DFT results

Rb3Na2MgF9 in P-3m1 was studied in r²SCAN, where its DOS at the Fermi level equals 0.91 per eV per atom.

Within r²SCAN, LaNi2Ir in R-3m, No. 166 is found to have a real part ε1 of the complex permittivity for 633 nm light of -3.1 and an imaginary part of the dielectric function at 633 nm of 23.

La6PdAu in I4/mmm, No. 139 was studied in r²SCAN, where its imaginary part of the interband dielectric function at 3 eV equals 8.8 and its imaginary part of the interband dielectric function at 5 eV equals 5.2.

Ca3Co2Ga9 in Immm, No. 71 was studied in r²SCAN, where its minimum Co–Ga interatomic distance equals 2.53 Å, its shortest Ga–Ga distance equals 2.53 Å, its minimum Ca–Co interatomic distance equals 3.03 Å and its minimum Ca–Ga interatomic distance equals 3.06 Å.

LiVH4P4O14 in P-1, No. 2 was studied in r2SCAN+U+rVV10, where its ⟨V_Bader⟩(Li) equals 4.2 Å^3, its ⟨V_Bader⟩(V) equals 7.9 Å^3, its ⟨V_Bader⟩(H) equals 1.2 Å^3, its ⟨V_Bader⟩(P) equals 2.8 Å^3 and its ⟨V_Bader⟩(O) equals 15.8 Å^3.

Within r²SCAN, Y4Se3S in Cmmm, No. 65 is found to have a luminous transmittance T_lum for a 10 nm thin film of 63 %, a bandwidth of hyperbolic dispersion of 0.00 eV and an interband ε2 averaged over 800–2500 nm of 27.

NaLiZnP2O7 in C2221 was studied in r²SCAN, where its hole effective mass along the c axis equals 2.9 mₑ, its hole effective mass along the a axis equals 10 mₑ and its hole mass along the b-axis equals 14 mₑ.

Within r²SCAN, SrNiPt in P6_3/mmc, No. 194 is found to have a plasma frequency of 2.08 eV, a root-mean-square Fermi velocity of 3.76 ×10⁵ m/s, an electrical resistivity times electron MFP of 49.0 ×10⁻¹⁶ Ω m², a minimum plasma energy ħω_p of 1.98 eV, a Drude plasma energy (maximum over directions) of 2.13 eV and a best-axis ρλ of 40.8 ×10⁻¹⁶ Ω m².

Within r²SCAN, LaPdAl2 in Cmcm, No. 63 is found to have a real part ε1 of the complex permittivity for 633 nm light of -3.9 and an imaginary part of the dielectric function at 633 nm of 21.

Co2PtAl3 in P4/mmm, No. 123 was studied in r²SCAN, where its rigidity modulus equals 98.1 GPa, its elastic modulus (E) equals 250 GPa, its Poisson's ratio (μ) equals 0.28, its D_calc equals 8.73 g/cm^3, its bulk modulus under hydrostatic loading equals 186 GPa and its Ranganathan–Ostoja-Starzewski anisotropy index equals 0.57.

Within r²SCAN, filled skutterudite BaFe4P12 is found to have a formation energy of -0.43 eV/atom.

Rb2TlNpS4 in P2/m, No. 10 was studied in r2SCAN+rVV10, where its me*[010] equals 1.6 mₑ and its effective mass of electrons at an angle of 3° to [10−1] equals 13 mₑ.

Bi2NiF8 in C2/m, No. 12 was studied in r2SCAN+U+rVV10, where its density-of-states mass md* for holes equals 9.8 mₑ, its hole effective density of states (Nv) at room temperature equals 7.7e+20 cm^-3 and its valence-band separation Ev1 − Ev2 within the VBM spin channel equals 0.02 eV.

Y6BiAs2Te3 in C2/m was studied in r2SCAN+rVV10, where its V/N equals 27.9 A^3/atom.

Within r²SCAN, the Mössbauer hyperfine parameters of 99Ru in Ca2MgRuO6 in C2/m, No. 12 is found to have a ruthenium isomer shift referenced to metallic ruthenium of 0.34 mm/s, a Ru quadrupole coupling constant of -0.22 mm/s, an electric field gradient (EFG) Vzz at ruthenium nuclei of -2.80 ×10²¹ V/m² and a Ru quadrupolar asymmetry parameter ηQ of 0.23.

Ni5CuSb2 in I4/mmm, No. 139 was studied in r²SCAN, where its minimum Ni–Cu interatomic distance equals 2.62 Å, its shortest Ni–Ni distance equals 2.62 Å and its minimum Ni–Sb interatomic distance equals 2.62 Å.

Cs2AgAuH6 in I4/mmm, No. 139 was studied in r²SCAN, where its energy offset between the first and second valence bands equals 1.00 eV.

Within HSE06, TlCu(SeO4)2 in R-3, No. 148 is found to have a calculated direct band gap of 1.51 eV and a calculated band-gap energy (incl. SOC) of 1.50 eV.

LaCmO2Cl2 in P4mm was studied in r²SCAN, where its hole effective mass in the ab plane equals 4.1 mₑ.

LaSnSi in Cmcm, No. 63 was studied in r²SCAN, where its volume-normalised absorption cross-section of a small spherical particle in water over 400–700 nm equals 16 μm²/μm³ and its volume-normalised absorption cross-section of a small spherical particle in water over 700–1350 nm equals 4.4 μm²/μm³.

Within r2SCAN+rVV10, AuTeCl7 in P-1, No. 2 is found to have an energy above the convex hull of 0.0 meV atom⁻¹, a cohesive energy (E_coh) of 2.39 eV/atom, a D_calc of 3.80 g/cm^3 and a ΔHf (incl. SOC) of -0.666 eV/atom.

CoNiCuSi in F-43m, No. 216 was studied in r²SCAN, where its optical reflectivity R at 450 nm equals 44 %, its optical reflectivity R at 550 nm equals 53 %, its optical reflectivity R at 633 nm equals 60 % and its optical reflectivity R at 650 nm equals 61 %.

PuPd5 in Cmmm, No. 65 was studied in r²SCAN, where its unscreened free-electron (Drude) plasma energy equals 3.70 eV, its smallest eigenvalue of the unscreened plasma frequency tensor equals 3.28 eV, its energy of the lowest-lying plasmon equals 9.69 eV, its solar absorptance of an opaque sample equals 43 %, its luminous transmittance T_lum for a 10 nm thin film equals 23 % and its bandwidth of hyperbolic dispersion equals 0.00 eV.

Within r²SCAN, KGe in I41/acd is found to have a hole effective mass in the ab plane of 0.90 mₑ and a hole effective mass along the c axis of 0.95 mₑ.